Simulation summary

the Li2Y2Zn15 (0001) surface in R-3m was studied in RPBE, where its RPBE adsorption energy of N equals -0.71 eV.
the BaCu3Ga2 (110) surface in Cmcm was studied in RPBE, where its RPBE adsorption energy of N equals 0.45 eV.
Within RPBE, the (103) surface of ScZr2N2 in Immm is found to have a RPBE adsorption energy of N of -3.45 eV.
the Eu3Ge5 (111) surface in Cmcm was studied in RPBE, where its RPBE adsorption energy of N equals -0.02 eV.
the GeNi2Zn3 (100) surface in Fd-3m was studied in RPBE, where its RPBE adsorption energy of N equals 0.95 eV.
the hexagonal GaMn3 (0001) surface (slab: large) was studied in RPBE, where its RPBE adsorption energy of N equals -0.82 eV, its RPBE adsorption energy of O equals -1.01 eV and its ΔE_N* − ΔE_O* (RPBE) equals 0.19 eV.
the Hf2MoTl (001) surface in P4/mmm was studied in RPBE, where its RPBE adsorption energy of N equals -2.33 eV.
the HfMn9Zr2 (10-10) surface in P3m1 was studied in RPBE (remark: relaxed again to a volume 10% smaller than its try's), where its RPBE adsorption energy of N equals -2.04 eV.
Within RPBE, Sb3Sc4Se in Cmmm (remark: +0.11 eV on another face) is found to have a RPBE adsorption energy of N of 0.36 eV.
The (131) surface of PrCuGe2 in Cmcm was studied in RPBE, where its RPBE adsorption energy of N equals 0.39 eV.
the AlBa4Zn3 (001) surface in Pmm2 was studied in RPBE, where its RPBE adsorption energy of N equals -0.56 eV.
Within RPBE, the (10-10) surface of V3GaC2 in P63/mmc is found to have a RPBE adsorption energy of N of -0.57 eV.
the CaCe2P3 (10-12) surface in P-3m1 was studied in RPBE, where its RPBE adsorption energy of N equals 0.10 eV.
Within RPBE, the (10-10) surface of Ba3N in P63/mcm is found to have a RPBE adsorption energy of N of -0.44 eV.
the Ti3P-type GeTa3 (110) surface was studied in RPBE, where its RPBE adsorption energy of N equals -1.45 eV.
the Eu3Pb7 (010) surface in Cmmm was studied in RPBE, where its RPBE adsorption energy of N equals 0.93 eV.
Within RPBE, the HgTi6Tl (100) surface in Pm-3 is found to have a RPBE adsorption energy of N of -3.28 eV.
Within RPBE, the NbSi (210) surface in Pnma is found to have a RPBE adsorption energy of N of -0.42 eV.
The (110) surface of B2 YIr in Pm-3m was studied in RPBE, where its RPBE adsorption energy of N equals -0.55 eV.
Within RPBE, Sr8Bi5As in I-4 (remark: relaxed again to a volume 8% larger than its try's) is found to have a RPBE adsorption energy of N of 1.16 eV.
the Ge5Yb3 (10-10) surface in P-62m was studied in RPBE, where its RPBE adsorption energy of N equals -0.10 eV.
The (0001) surface of SrCu in P63/mmc was studied in RPBE, where its RPBE adsorption energy of N equals 0.01 eV.
the Ba3BrO2 (01-12) surface in P-3m1 was studied in RPBE, where its RPBE adsorption energy of N equals -0.59 eV.
the B33 NiZr (010) surface was studied in RPBE, where its RPBE adsorption energy of N equals -1.34 eV.